Calculated properties

1. hydrogen transfer from cyclo[C(CH<sub>3</sub>)CH<sub>2</sub>CH<sub>2</sub>CH<sub>2</sub>CH]* to the Al-terminated D0_23-ZrAl<sub>3</sub>(110) surface, giving cyclo[C(CH<sub>3</sub>)CH<sub>2</sub>CH<sub>2</sub>CHCH]* + H*: rev-vdW-DF2 (remark: this method missed its lab check) activation barrier from the adsorbed reactant 1.03 eV, energy of the transition state relative to the gas-phase reactant 0.14 eV